DFT results

Be₁₃C₅N₂ (R3m, no. 160) by r²SCAN -> net magnetic moment 0.00 μB/atom
In₄W₆N₉ (R3m, no. 160) by r²SCAN+rVV10 -> density 11.85 g/cm³, energy above competing phases 19 meV/atom, cohesive energy 5.95 eV/atom, states at Fermi level 0.28 per eV per atom
TiSnMoO₇ (P2₁/c, no. 14) by r²SCAN+rVV10 -> density 5.39 g/cm³, energy above competing phases 39 meV/atom, cohesive energy 5.83 eV/atom
Te20O41 (P1) by r²SCAN -> bulk modulus 27 GPa
LiSr2AlAs2Se (P2/m) by r²SCAN -> formation energy -1.43 eV/atom
Rb₂GeBr₄ (Pnma, no. 62) by HSE -> theoretical least direct gap 4.29 eV, theoretical band gap with spin-orbit coupling 4.22 eV
Hf3Zr3W4N6S8Br4F2 (P3) by r²SCAN -> volume 19.3 Å³/atom
V₅S₈ (pentavanadium octasulfide) (C2/m, no. 12) by r²SCAN -> shear modulus 51 GPa, Young's modulus 124 GPa